{"formula": "LiCo(SO4)(OH)", "sg": "P2_1/c, no. 14", "xc": "r2SCAN+U", "abs(C_Q) for Co [MHz]": 92.9, "highest Co NQR frequency [MHz]": 18.2, "electric field gradient (EFG) V_zz at hydrogen nuclei [×10²¹ V/m²]": 3.73, "H-site field-gradient asymmetry parameter": 0.02, "abs(C_Q) for H [MHz]": 0.258, "highest H NQR frequency [MHz]": 0.195}